DFT results

single CH₄ molecule on a suspended graphene membrane with a nanopore left by one missing six-membered ring and 6 nitrogen atoms replacing the rim carbons, in its physisorption well by r2SCAN+rVV10 (remark: the molecule can also react with the sheet) -> center-of-mass distance from the midplane of the sheet 2.31 Å, centre-of-mass distance from the centre of the defect measured parallel to the sheet 0.02 Å, QTAIM charge of the molecule -0.01 e, shortest contact distance d_min from H in the molecule to N in the sheet 3.07 Å, longest C-H bond length in the molecule 1.092 Å, max. atomic displacement (sheet) 0.01 Å